First-principles data

1. MoRu₃ (space group P6₃/mmc), ε_biax = -1.5% in the (0001) plane: DFT (PBE) D(E) averaged from about 0.2 eV below to about 0.2 eV above EF 0.946 states/eV per atom, strain energy Es 13.26 meV/atom, ⟨σ∥⟩ (tension positive) -10.04 GPa
2. Zn₃GeTe (space group Pmmm): DFT (PBE) D(E) averaged from about 0.2 eV below to about 0.2 eV above EF 0.310 states/eV per atom
3. Re3Ir5 (space group Pmm2): DFT (PBEsol) D(E) averaged from about 0.2 eV below to about 0.2 eV above EF 0.709 states/eV per atom
4. Ga₄N₃As (space group Cm): revPBE D(E) averaged from about 0.2 eV below to about 0.2 eV above EF 0.082 states/eV per atom
5. monoclinic Cr₃Se₄, +1.6% uniaxial deformation along [010]: DFT (LDA) D(E) averaged from about 0.2 eV below to about 0.2 eV above EF 0.333 states/eV per atom, near-EF spin polarization 90.17 %, max. atomic spin moment ms 3.736 Bohr magnetons [lab value: unstrained Cr3Se4 (C2/m): ordered moment 4 μB (for Cr, 4.2 K, Cr I site)]
6. Fe₂SeTe (space group P4mm), ε_biax = -3.6% in the (001) plane: r2SCAN+rVV10 D(E) averaged from about 0.2 eV below to about 0.2 eV above EF 0.534 states/eV per atom, mean magnitude of the group velocity on the Fermi surface 3.491 10⁵ m/s, near-EF spin polarization 56.29 %, max. atomic spin moment ms 2.436 Bohr magnetons
7. Ru₃Pt (space group Imm2), ε_biax = +2.25% in the (001) plane: DFT (r2SCAN) D(E) averaged from about 0.2 eV below to about 0.2 eV above EF 1.131 states/eV per atom, mean magnitude of the group velocity on the Fermi surface 3.825 10⁵ m/s, strain energy Es 25.68 meV/atom, ⟨σ∥⟩ (tension positive) 12.51 GPa
8. TiNbRu₄NiAl₃ (space group Amm2): DFT (PBEsol) D(E) averaged from about 0.2 eV below to about 0.2 eV above EF 0.422 states/eV per atom
9. Sn₂SeTe, freestanding sheet, keeping the Ge₂SeTe lattice: rev-vdW-DF2 (remark: doubtful: the cells may differ in a second way, such as a distortion that only some of them made, so their differences needn't come from the stated change) D(E) averaged from about 0.2 eV below to about 0.2 eV above EF 0.139 states/eV per atom
10. Ga₂NP (space group P3m1), ε_biax = +1% in the (0001) plane: WC D(E) averaged from about 0.2 eV below to about 0.2 eV above EF 0.086 states/eV per atom
11. Hg₂AsF (space group P6̄m2): AM05 D(E) averaged from about 0.2 eV below to about 0.2 eV above EF 0.277 states/eV per atom, mean magnitude of the group velocity on the Fermi surface 5.849 10⁵ m/s
12. rock-salt HfC (space group Fm-3m), +1% biaxial strain in the (001) plane, other dimensions held: DFT (r2SCAN) D(E) averaged from about 0.2 eV below to about 0.2 eV above EF 0.130 states/eV per atom